[r2SCAN] CoTeI (space group Pmmn), sheet, 1 layer: density of states within about 0.2 eV of the Fermi level = 0.307 states/eV per atom
[LDA] K2Pd2CoS4 (space group Fmmm), (110)-oriented surface, 10.5 Å thick film: density of states within about 0.2 eV of the Fermi level = 0.579 states/eV per atom, spin polarisation near the Fermi level = -91.33 %, largest spin moment on one atom = 1.388 μB
[HSE06] BaAuGa2 (space group R-3m): density of states within about 0.2 eV of the Fermi level = 0.537 states/eV per atom, mean Fermi velocity = 5.708 10⁵ m/s
[mBEEF] PuTe (space group Fm-3m), (110)-oriented surface, 6.5 Å thick film: density of states within about 0.2 eV of the Fermi level = 3.517 states/eV per atom, spin polarisation near the Fermi level = 100 %, largest spin moment on one atom = 5.845 μB
[rMS-RPBEl] Ti2Ta2C3 (space group C2/m), (001)-oriented surface, 10.4 Å thick film: density of states within about 0.2 eV of the Fermi level = 0.471 states/eV per atom
[PBEsol] Nb3B4 (space group Immm), (100) surface, 4.7 Å film: density of states within about 0.2 eV of the Fermi level = 0.455 states/eV per atom
[r2SCAN] Pd2Al (space group Pnma), (001)-oriented surface, 7.8 Å thick film: density of states within about 0.2 eV of the Fermi level = 0.344 states/eV per atom
[PBEsol] Pt5Cu (space group C2/m): density of states within about 0.2 eV of the Fermi level = 1.171 states/eV per atom
[rev-vdW-DF2] YNi2Cu4, (101) thin film, ca. 8 Å thick, in the ordered crystal's own setting: density of states within about 0.2 eV of the Fermi level = 0.644 states/eV per atom
[rVV10] Ni5SiSe2 (space group I4/mmm), atomically thin sheet, layer count 1: density of states within about 0.2 eV of the Fermi level = 0.622 states/eV per atom
[WC] In2TeSe (space group R-3m), (11-20)-oriented surface, 4.2 Å thick film: density of states within about 0.2 eV of the Fermi level = 0.496 states/eV per atom
[WC] Ba2Sr4Bi3O2 (space group I4/mmm), (100) surface, 7.6 Å film: density of states within about 0.2 eV of the Fermi level = 0.586 states/eV per atom
[r2SCAN] Au2Sn3 (space group P63/mmc), (0001)-oriented surface, 6.6 Å thick film: density of states within about 0.2 eV of the Fermi level = 0.509 states/eV per atom
[HSE06] V2CGe (space group P63/mmc), (11-20) surface, 5.9 Å film: density of states within about 0.2 eV of the Fermi level = 0.434 states/eV per atom
[PBEsol] Hf6InN (space group R-3), (11-20)-oriented surface, 12.6 Å thick film: density of states within about 0.2 eV of the Fermi level = 0.942 states/eV per atom
[r²SCAN+rVV10] Ta3W2Mo2 (space group P-1), (100)-oriented surface, 8.1 Å thick film: density of states within about 0.2 eV of the Fermi level = 0.757 states/eV per atom